Calculated properties

When a Ca-for-Al substitution paired with a Sc-for-Al substitution in wurtzite AlN (No. 186) (charge +1, spin 1, about Cs symmetry, nucleus: Al with 4 N at 1.85 to 1.91 Å, 1.91 Å from the atom with the most spin, mean of 2 alike) is calculated with hybrid DFT (HSE06) (remark: the isotropic part lacks core polarization), the ²⁷Al Fermi contact coupling A_iso is -13.9 MHz and the ²⁷Al anisotropic hyperfine constant b (A∥ = a + 2b) is 0.38 MHz.